Q: What does harmonic transition-state theory on rev-vdW-DF2 give for the reaction W((CH3)3CN)* → W* + (CH3)3CN* on Si-terminated tetragonal WSi2(112) (remark: this method missed its lab check on barriers; no saddle was found on the path)?
A: The log10 of the forward rate constant in s⁻¹ (200 °C) is -1.9, the log10 of the forward rate constant in s⁻¹ (300 °C) is 0.7, the log10 of the forward rate constant in s⁻¹ (400 °C) is 2.4 and the log10 of the backward rate constant in s⁻¹ (300 °C, per site at unit coverages) is 9.5.

Task: estimate the harmonic transition-state theory on RPBE//rev-vdW-DF2 result for *MoOCl$_{3}$ + *B → *MoOCl$_{2}$ + *BCl on Mo(110) (remark: only an estimate, as no saddle converged).
Answer: log10 of the forward rate constant in s⁻¹ (200 °C, per site at unit coverages) 2.1, log10 of the forward rate constant in s⁻¹ (300 °C, per site at unit coverages) 4.1, log10 of the forward rate constant in s⁻¹ (400 °C, per site at unit coverages) 5.6 and log10 of the backward rate constant in s⁻¹ (300 °C, per site at unit coverages) 2.0

Q: What does harmonic transition-state theory on optB88-vdW//rev-vdW-DF2 give for the reaction Ru(C2H5)Cp(CO)2* → Ru(CH3CH)Cp(CO)2* + H* on Ru(0001) precovered with 3.1 C2H5 per nm² (slab area 1.59 × 10⁻¹⁴ cm² per cell) (remark: the same calculation in rev-vdW-DF2 missed its lab check on clean surfaces' barriers; the barrier may be too high, as the path starts above the reactants' lowest state; may be too fast, as any rise to the separated fragments isn't counted)?
A: The log10 of the forward rate constant in s⁻¹ (200 °C) is 7.5, the log10 of the forward rate constant in s⁻¹ (300 °C) is 8.6, the log10 of the forward rate constant in s⁻¹ (400 °C) is 9.3 and the log10 of the reaction probability per collision from the gas (300 °C, if the layer doesn't block it) is 0.0.

Q: What does harmonic transition-state theory on r2SCAN+rVV10//rev-vdW-DF2 give for the reaction Si(CH3)2(N(C(CH3)(NCH3))(CH3))* → Si(CH3)(N(C(CH3)(NCH3))(CH3))* + CH3* on Ni(111) (remark: the same calculation in rev-vdW-DF2 missed its lab check on barriers)?
A: The log10 of the forward rate constant in s⁻¹ (200 °C) is 5.8, the log10 of the forward rate constant in s⁻¹ (300 °C) is 7.0, the log10 of the forward rate constant in s⁻¹ (400 °C) is 7.9 and the log10 of the backward rate constant in s⁻¹ (300 °C, per site at unit coverages) is 5.7.